DFT results

Compound	Symmetry	System	Method	Remark	Result
CaIr2Sn2	P4/nmm	(110) surface, 8.7 Å film	HSE06	-	density of states within about 0.2 eV of the Fermi level 0.369 states/eV per atom
W2Cr	-	slab model of the (101) surface, film thickness ~12 Å, {310}-oriented with respect to the parent cubic axes	rMS-RPBEl	-	density of states within about 0.2 eV of the Fermi level 0.704 states/eV per atom
(001)-oriented ScPd4As2 surface	P4_2/mnm	slab thickness = 8.0 Å	PBEsol	-	density of states within about 0.2 eV of the Fermi level 0.739 states/eV per atom
Zr2FeIn	-	(110) film, about 9 Å thick (on the ordered crystal's own axes), with Ga for the outermost In	r²SCAN	-	density of states within about 0.2 eV of the Fermi level 0.589 states/eV per atom
RhMnSe4	P2/m	2D sheet, N = 2 layers	r2SCAN+rVV10	-	density of states within about 0.2 eV of the Fermi level 0.505 states/eV per atom; spin polarisation near the Fermi level -2.15 %; largest spin moment on one atom 3.305 μB
(110)-oriented Pt2Pd3Cu surface	P4/mmm	slab thickness = 3.9 Å	PBEsol	doubtful	density of states within about 0.2 eV of the Fermi level 1.490 states/eV per atom
(001)-oriented PtPd2Cu surface	Cmcm	slab thickness = 5.7 Å	r2SCAN+D3(BJ)	-	density of states within about 0.2 eV of the Fermi level 1.443 states/eV per atom
ordered RuGe0.25Si0.75	P4/mmm	-	PBEsol	-	density of states within about 0.2 eV of the Fermi level 0.160 states/eV per atom; shear modulus (Hill average) 109.4 GPa; Young's modulus (Hill average) 288.4 GPa; elastic constant C11 502.1 GPa; elastic constant C12 141.2 GPa; elastic constant C13 150.9 GPa
Ag2ClF2	Fddd	-	optB88-vdW	-	density of states within about 0.2 eV of the Fermi level 0.663 states/eV per atom
VWGe4	P4/mmm	(110) surface, 6.9 Å film	PBEsol	-	density of states within about 0.2 eV of the Fermi level 0.793 states/eV per atom; spin polarisation near the Fermi level -13.68 %; largest spin moment on one atom 1.116 μB
(010)-oriented Rh5Cu surface	C2/m	slab thickness = 3.8 Å	HISS	-	density of states within about 0.2 eV of the Fermi level 0.821 states/eV per atom
(100)-oriented LaRu2GeN surface	Cmcm	slab thickness = 7.9 Å	r²SCAN	-	density of states within about 0.2 eV of the Fermi level 0.703 states/eV per atom